Simulation summary

LiScPtSi (F-43m), +1% biaxial strain in the (001) plane | SevenNet-l3i5 (machine-learned potential) | strain energy per atom: 0.072 meV atom⁻¹ | average in-plane stress (tensile positive): 0.132 GPa